crystal  symmetry  case  theory  remark  ΔE_sub [eV]
Mg3Zn3S5Se  P3m1, No. 156  Hg(Zn) center (site 3 of 3), substituted fraction x = 1/9  r2SCAN  -  1.49
ordered W0.25Mo0.75N  Fmm2, No. 42  O(N) center (next to 5 Mo and 1 W), substituted fraction x = 1/12  PBE  doubtful: it includes the strain energy of another functional's geometry  -0.06
AuCu3-type YPt3  -  Co(Pt) center, substituted fraction x = 1/24  PBEsol  -  1.65
w-boron nitride  P63mc, No. 186  O(N) center, substituted fraction x = 1/18  RPBE  doubtful: it includes the strain energy of another functional's geometry  3.12
ordered Mo0.5W0.5N  P3m1, No. 156  In(W) center (site 1 of 2), substituted fraction x = 1/8  r2SCAN  doubtful: it includes the strain energy of another functional's geometry  3.20
TiAu2  I4/mmm, No. 139  Nb(Ti) center, substituted fraction x = 1/9  PBEsol  -  1.21
SrCaIr3O8  R3m, No. 160  F(O) center (site 3 of 4), substituted fraction x = 1/16  r2SCAN  doubtful: it includes the strain energy of another functional's geometry  -0.83
ZrTiS2Se2  Pm, No. 6  As(S) center (next to 1 Ti and 2 Zr), substituted fraction x = 1/8  MACE-MPA-0 (machine-learned potential)  doubtful: it includes the strain energy of another functional's geometry  2.02
ordered Cd0.5Hg0.5Te  R3m, No. 160  Au(Hg) center, substituted fraction x = 1/7  PET-OMat-S (machine-learned potential)  -  0.43
Te2Se  C2, No. 5  Bi(Se) center, substituted fraction x = 1/8  PBE  doubtful: it includes the strain energy of another functional's geometry  0.16
ordered Ge0.3Si0.7  Cm, No. 8  P(Si) center (site 6 of 7), substituted fraction x = 1/21  PET-MAD-S 1.6 (machine-learned potential)  -  0.06
3R-tungsten(IV) sulfide  R3m, No. 160  P(S) center (site 1 of 2), substituted fraction x = 1/24  PET-OMAD-S+D3(BJ) (machine-learned potential)  -  1.46
Ti5C2N3  C2/m, No. 12  O(C) center, substituted fraction x = 1/6  r2SCAN  -  -3.58
ordered W0.5Mo0.5S2  P-6m2, No. 187  Nb(W) center, substituted fraction x = 1/4  PET-MAD-S 1.6+D3(BJ) (machine-learned potential)  -  -0.96
Sr2AlTaO6  C2/m  Pb substituting for Al, 1 in 4  PET-OMat-S (machine-learned potential)  -  8.29
ordered GaSe0.75S0.25  -  Ge(Ga) center (site 4 of 4) in a sheet, substituted fraction x = 1/16  SCAN  doubtful: it includes the strain energy of another functional's geometry  1.90
ScAl5N6  C2/m, No. 12  S(N) center (site 2 of 2), substituted fraction x = 1/18  PBEsol  -  4.76
MgScB4  Pmmm, No. 47  In(Mg) center, substituted fraction x = 1/4  PBE  doubtful: it includes the strain energy of another functional's geometry  2.07
Ta3CN2  Cm, No. 8  Ti(Ta) center (6-fold site), substituted fraction x = 1/18  PET-OMat-S (machine-learned potential)  -  -0.35
titanium aluminium carbide 312 MAX phase  -  N(C) center, substituted fraction x = 1/16  RPBE  doubtful: it includes the strain energy of another functional's geometry  -1.98
titanium disulphide (TiS2)  -  I(S) center in a sheet, substituted fraction x = 1/24  LDA  doubtful: it includes the strain energy of another functional's geometry  -0.06
ordered Cd0.75Zn0.25Te  P-43m, No. 215  Cl(Te) center, substituted fraction x = 1/16  PW91  doubtful: it includes the strain energy of another functional's geometry  0.19
SrIr2  Fd-3m, No. 227  Ru(Ir) center, substituted fraction x = 1/16  PET-OMat-S (machine-learned potential)  -  0.86
InGaSeTe  R3m, No. 160  As(Se) center, ε_biaxial = -2.4%, strain plane (0001) in the ordered-cell basis, doping level 1/7  LDA  doubtful: it includes the strain energy of another functional's geometry  1.27